According to LDA, Cd₃HgSTe₃ [P3m1] (remark: without LO-TO splitting) has a highest-frequency Γ mode without LO–TO splitting of 284 1/cm.

According to PET-OMat-S (machine-learned potential), nickel monosilicide [Fm3̄m] has an energy relative to the Pnma phase of 511.2 meV atom⁻¹.

According to r²SCAN, the Hf-Ta-Sn compound HfTa₅Sn₂ [P4̄m2] has a crystallographic density Dx of 14.44 g/cc, an average distance from each atom to its closest neighbor of 2.736 Å, a unit cell dimension a of 5.339 Å, a unit-cell parameter c of 5.329 Å, a mean separation ⟨d⟩ between hafnium and its 14 closest neighbors of 3.107 Å and a mean separation ⟨d⟩ between tantalum and its 14 closest neighbors of 3.099 Å.

According to HSE06, the Ni-Al-Ga compound NiAlGa [Amm2] has a formation energy from the elements of -0.41 eV/atom.

At the r²SCAN+D3(BJ) level, Zr3S2Se4 [R3] (-1% uniaxial strain along [0001]) shows a unit cell dimension a of 6.492 Å, a unit-cell parameter c of 18.07 Å, a crystallographic density Dx of 4.937 g/cc, an average distance from each atom to its closest neighbor of 2.616 Å, a shortest Se nearest-neighbour distance of 2.685 Å and a longest Se bond length in the first coordination shell of 2.695 Å.

According to PBEsol, the cesium calcium cadmium sulfide Cs₂CaCd₂S₄ [C2/m] has a mh* (harmonic average over directions) of 0.766 mₑ, a Voigt–Reuss–Hill shear modulus of 16.48 GPa, a Young's modulus (Voigt–Reuss–Hill average) of 41.67 GPa, a Voigt-Reuss-Hill Poisson ratio ν_VRH of 0.264 and a vL (polycrystal) of 3.441 km/s.

At the r²SCAN level, ordered GeS₀.₈Te₀.₂ [C2/m] shows an atomic volume of 21.5 Å^3/atom.

At the r²SCAN level, the Nb-Rh compound NbRh [P2/m] (under an applied pressure of 12 GPa) (remark: without LO-TO splitting) shows a highest-frequency Γ mode without LO–TO splitting of 235 1/cm.

At the r²SCAN level, In2Al3N5 [R3m] shows a crystallographic density Dx of 5.098 g/cc, an average distance from each atom to its closest neighbor of 1.929 Å, a unit cell dimension a of 3.256 Å, a unit-cell parameter c of 40.51 Å and an average N-site bond length (4 nearest neighbors) of 2.009 Å.

According to r²SCAN, Hf2CSe [R-3m] has a formation energy from the elements of -1.26 eV/atom.

At the r²SCAN level, the barium titanium oxide Ba₂Ti₃O₈ [C2/m] (remark: doubtful) shows an effective mass of electrons of 2.45 mₑ.

According to GAM, the strontium palladium gold silicide SrPdAuSi₂ [F222] has a DOS near EF (about ±0.4 eV) of 0.419 states/eV per atom.

According to PET-MAD-S 1.6+D3(BJ) (machine-learned potential), the potassium rubidium scandium selenide K₂RbSc₃Se₆ [Cm] has a Voigt–Reuss–Hill shear modulus of 28.31 GPa, a Young's modulus (Voigt–Reuss–Hill average) of 69.63 GPa, a Voigt-Reuss-Hill Poisson ratio ν_VRH of 0.230, a vL (polycrystal) of 4.453 km/s, a transverse sound velocity vt of the polycrystalline aggregate of 2.637 km/s and an elastic-constant Debye temperature TD of 292.6 K.

According to HSE06, the beryllium cadmium zinc telluride BeCdZn₂Te₄ [R3m] has a calculated minimum direct band gap of 2.037 eV and a mh* (harmonic average over directions) of 0.315 mₑ.

According to r²SCAN, ordered CaS₀.₅Se₀.₅ [R3̄m] (biaxially strained by +1.5% in the (0001) plane, cell otherwise fixed) has a strain energy of 4.276 meV atom⁻¹ and an average in-plane stress (tensile positive) of 1.899 GPa.

At the r²SCAN+D3(BJ) level, magnesium dibromide [P6₃mc] shows a wavenumber of the lowest-lying optical phonon at the Brillouin zone centre (negative if imaginary) of 22.01 1/cm, an average κL at 300 K of 4.354 W/(m·K), a κL perpendicular to c at 300 K of 6.193 W/(m·K), a c-axis phonon thermal conductivity κph at T = 300 K of 0.675 W/(m·K) and an orientation-averaged phonon thermal conductivity at 300 K for isotopically pure material of 4.396 W/(m·K).

According to PET-MAD-S 1.6 (machine-learned potential), the Ca-Rh-Cu compound CaRhCu₄ [F4̄3m] has a Voigt–Reuss–Hill shear modulus of 53.31 GPa, a Young's modulus (Voigt–Reuss–Hill average) of 138.3 GPa, a C11 of 175.6 GPa, a C12 of 82.32 GPa, a C44 of 58.28 GPa and a Voigt-Reuss-Hill Poisson ratio ν_VRH of 0.297.

According to optB88-vdW, the lanthanum indium germanide La₃In₂Ge [P3̄m1] (remark: doubtful: it includes the strain energy of another functional's geometry) has a formation energy from the elements of -0.60 eV/atom.

According to PET-OMat-S (machine-learned potential), Zn2SeS [P-4m2] (4 + 4 superlattice) has an atomic volume of 21.9 Å^3/atom.

According to HSE06+D3(BJ), 2H-tungsten(IV) selenide (+1.8% [112̄0]/[0001] shear strain) has a calculated Eg of 1.49 eV. Experiment gives WSe2 (P63/mmc) a band gap of 1.2 eV (n-type).

According to PBEsol, BaPt2Zn2 [I4/mmm] has an atomic volume of 20.3 Å^3/atom.

According to PBEsol+DMFT, the tantalum manganese sulfide Ta₃MnS₈ [R3̄m] has a largest persistent d-electron local moment in the paramagnet of 3.844 μB and a maximum instantaneous local moment of a d shell of 3.975 μB.

At the MACE-MPA-0+D3(BJ) (machine-learned potential) level, calcium thioaluminate [I422] shows a Voigt–Reuss–Hill shear modulus of 27.40 GPa, a Young's modulus (Voigt–Reuss–Hill average) of 68.71 GPa, a C11 of 64.13 GPa, a C12 of 36.83 GPa, a C13 of 22.97 GPa and a C33 of 137.2 GPa.

According to PBEsol, the silver gallium aluminum oxide Ag₂GaAlO₄ [P6̄m2] has an effective mass of electrons of 0.45 mₑ.